Simulation summary

Formula; Symmetry; System; Theory; Remark; Result
gaseous Al(NMe3)⁺; -; singlet, cation of: (trimethylamine)aluminium; ωB97X-D3(BJ); -; ZPVE 3.354 eV
the gas-phase ligand exchange Ru(EtCp)2 + AlH3 → RuH(EtCp) + AlH2(EtCp); -; -; PW6B95-D3(BJ)//ωB97X-D3(BJ); not checked against measurements; enthalpy of the singlet transition state for step 1 of 2 relative to the separated reactants at 298 K 54.8 kJ mol⁻¹
gas-phase reaction In(NEtMe)3 → InH(NEtMe)2 + MeN=CHMe; -; -; ωB97M(2)//PBE0-D3(BJ); not checked against measurements; ΔH_298K for the reaction 69.9 kJ mol⁻¹
free-standing (110) slab of tetragonal (P42/nmc) ZrO2 with 2 cation layers; -; indexed on a 3.6 × 3.6 × 5.2 Å cell, with 2 H2O taken up on each face per 26 Å² cell; PBEsol on r2SCAN+rVV10 geometries; not checked against measurements; "E − E_ref (ref.: bulk monoclinic P21/c with isolated H2O at 0 K) -150.5 meV per cation; energy of the parent bulk crystal relative to the bulk monoclinic (P21/c) phase 78.7 meV per cation"
amorphous HfO2 with 6.7 OH per nm²; -; "reaction [C6H6N]* + HfCp2Cl2 → Cl* + [C6H6N]Hf(C5H5)2Cl (HfCp2Cl2 = dichlorobis(cyclopentadienyl)hafnium) at a full inhibitor layer of aniline (bound by aniline + OH* → C6H6N* + H2O; 4.2 per nm²), 1.19 nm² cell, gas at 10 Pa"; transition-state theory on ωB97M-V//r2SCAN+rVV10; "not checked against measurements; one patch of a glass that a learned potential made; with estimated vibrations"; "log10 of the net rate per site in s⁻¹ at 150 °C, ignoring competing reactions -12.6; log10 of the net rate per site in s⁻¹ at 250 °C, ignoring competing reactions -10.3; log10 of the net rate per site in s⁻¹ at 350 °C, ignoring competing reactions -8.7"
hexafluoroacetylacetone (enol) adsorbed on hydroxylated bixbyite Y2O3(111), with 3.1 bridging OH per nm²; -; coverage 0.52 per nm², intact; ωB97M-V//r2SCAN+rVV10; "not checked against measurements; at best metastable, as a reacted form is lower in r2SCAN+rVV10"; E_ad (negative values indicate attraction to the surface) -2.77 eV
gaseous SiMeCl; -; name: chloro(methyl)silicon; CCSD(T)//ωB97X-D3(BJ); -; AEA 0.83 eV
Ga adatom on substrate-free graphene with a nanopore of four missing atoms (one C and its three nearest neighbours); -; where it lands; r2SCAN+rVV10; this method missed its lab check; atom-to-midplane distance of the sheet 2.15 Å
a C dangling bond (backed by three Si, a C adatom over a second-layer C) near the interface of nitrided SiO2 on the polar faces of 4H-SiC; -; 0.4 Å into the amorphous SiO2 from interface 1, the Si face, (0001), of 4H-SiC against nitrided SiO2, Fermi level at the VBM of 4H-SiC, against H2 molecules; HISS; "one site in one model; not checked against measurements"; "E_f from the H-passivated site, q = +1 -0.50 eV; E_f from the H-passivated site, q = 0 2.40 eV; E_f from the H-passivated site, q = -1 6.14 eV"
H-covered In0.5Ga0.5P(001)-2×2; -; reaction H* → H(g) (desorption of a radical) at a surface P atom, one H on each dimer, 1.28 nm² cell; r2SCAN+rVV10; one random arrangement of the alloy; length of the P-H bond before it breaks 1.41 Å
MoSi2; I4/mmm; randomly placed Si vacancies, 12.2 per 100 lattice sites, or 18% of the Si sites; r2SCAN on PBEsol geometries; "the lattice partly rebuilt itself on relaxing; a cell changed shape, which a film might not allow; not fully relaxed"; density of states at the Fermi level 0.45 states/(eV atom)
wurtzite zinc monoxide; -; substitutional Al impurity at the Zn site (Al_Zn), charge +1, no free-carrier scattering, averaged over directions; PBEsol (partly with r2SCAN force constants) + T-matrix and Boltzmann transport; "the same calculation in r2SCAN missed its lab check on dopants that give free carriers; the defect's scattering is probably a little low"; "n_defect for a 10% reduction in κ_L at room temperature 5.4e+19 cm⁻³; n_defect for a 50% reduction in κ_L at room temperature 7.3e+20 cm⁻³"
diamond cubic elemental silicon; Fd-3m; Li at an interstitial site (Li_i); HSE; "a lower state may be missing; this method missed its lab check"; "maximum stable charge state 1 e; lower end of the stable charge-state range 0.00 e"
polar orthorhombic (Pca21) HfO2 with N on 1.56% of the anion sites and F on 1.56% of the anion sites; -; stress-free, Hf32O62NF cell, single domain, axis 1 the long one and 3 along the polarization as counted from fluorite; r²SCAN; not checked against measurements; "piezoelectric charge constant d33 -1.3 pm/V; piezoelectric charge constant d31 -3.5 pm/V; piezoelectric charge constant d32 -1.7 pm/V; piezoelectric charge constant d15 -3.2 pm/V; piezoelectric charge constant d24 6.3 pm/V; d33,f with in-plane substrate clamping, along c -2.80 pm/V"
triniobium aluminide (Nb3Al); Pm-3n; single Nb self-diffusion hop by the vacancy mechanism, 3.18 Å jump with fractional vector -0.25, 0.5, -0.25; RPBE + a wind-force scattering model; "the same calculation in r2SCAN missed its lab check; the lattice has imaginary phonons in one or more functionals; its sign is often wrong in transition metals"; wind effective valence times resistivity, K, with the current parallel to the atomic jump (negative sign for a wind force along the electron flow) -51 μΩ cm
amorphous Si3N4 film surface with NH2 and NH site densities of 4.3 and 4.3 nm⁻², respectively; -; "reaction N-[C4H8O]* + Hf(OtBu)4 → N-Hf(OtBu)3* + [C4H8O]OtBu* (Hf(OtBu)4 = tetrakis(tert-butoxo)hafnium) at a full inhibitor layer of butanal (bound by butanal → C4H8O*; 0.9 per nm²), 1.16 nm² cell"; r2SCAN+rVV10; "not checked against measurements; a higher saddle may lie on the way; an unconfirmed saddle; crowded by its periodic images; its edge-sharing tetrahedra may be unusually reactive; one patch of a glass that a learned potential made; the slab has a lower form"; energy barrier with respect to the adsorbed state 2.66 eV